Calculated properties

Calculations on monoclinic Al₂Cu₂S₃Se (C2) with MACE-MPA-0 (machine-learned potential) yield a minimum optical phonon frequency ω_min at the Γ point (imaginary modes negative) of 70.03 cm-1. With HSE06 hybrid DFT, we obtain for cubic MnPbPd₂ (Fm-3m) a bulk modulus of 111 GPa. Calculations on monoclinic ordered AlSe₀.₅S₀.₅ (P2/m) with rVV10 yield a CBM effective mass of 0.44 mₑ. With r²SCAN+D3(BJ), we obtain for monoclinic HfS₃ (P2₁/m) (uniaxial strain ∥ [010]: -3%) a distance from hafnium to the furthest atom in its first coordination sphere of 2.706 angstrom and an average transverse strain of 0.695 %. Calculations on orthorhombic C₂Ge₃Si₆Sn (Fmm2) with HSE06 hybrid DFT yield a cell volume per atom of 19 Å³/atom. Calculations on trigonal Cl₆KSrTl (P312) with r2SCAN meta-GGA yield a ΔEf of -1.8 eV/atom. With HSE06 hybrid DFT, we obtain for tetragonal ordered Ag₂Te₀.₅Se₂.₅ (I4/m) a ΔEf of 0.0 eV/atom. With HSE03, we obtain for V5Mo2 (I4/mmm) (at 5 GPa) a cell volume per atom of 13 Å³/atom. With DFT (PBEsol), we obtain for ScCu4ZnAl2 (P4/mmm) a density of states N(E) averaged over approximately EF ± 0.2 eV of 0.390 states/eV per atom, a shear modulus (VRH average) of 44.66 GPa, a VRH-averaged elastic modulus E of 119.3 GPa, an elastic modulus C11 of 215.1 GPa, an elastic modulus C12 of 39.63 GPa and an elastic modulus C13 of 112.5 GPa. Calculations on YAu5 (F-43m) with SevenNet-0 (machine-learned potential) (remark: without LO-TO splitting) yield a top zone-centre optical mode of 209 cm-1. With HSE06 hybrid DFT, we obtain for 2H-AlCuO₂ ((10-10) in-plane biaxial strain of +1.6%, no out-of-plane cell relaxation) a mean distance to the closest neighbouring atom of 1.898 angstrom, a shortest center-to-vertex distance in the O coordination polyhedron of 1.893 angstrom and a distance from oxygen to the furthest atom in its first coordination sphere of 1.932 angstrom. With PET-MAD-S 1.6 (machine-learned potential), we obtain for Pb2GeS2Se (I4/mmm) (remark: without LO-TO splitting) a top zone-centre optical mode of 177 cm-1. Calculations on LaAgMo2O8 (I-4) (-1.5% biaxial strain in the (001) plane) with r2SCAN meta-GGA yield a lattice parameter a of 5.291 angstrom, a c of 11.77 angstrom, a crystallographic density Dx of 5.712 g/cm³, a mean distance to the closest neighbouring atom of 1.899 angstrom, a shortest center-to-vertex distance in the O coordination polyhedron of 1.775 angstrom and a distance from oxygen to the furthest atom in its first coordination sphere of 1.775 angstrom. With DFT (PBEsol), we obtain for orthorhombic ordered W₀.₈Mo₀.₂ (Fmmm) a density of states N(E) averaged over approximately EF ± 0.2 eV of 0.506 states/eV per atom. Calculations on monoclinic C₄Ca₃Mn (C2/m) with r2SCAN meta-GGA (remark: without LO-TO splitting) yield a top zone-centre optical mode of 1529 cm-1. Calculations on trigonal O₆Sc₂SrZr (P-3m1) with HSE06 hybrid DFT yield a computed bandgap of 4.8 eV.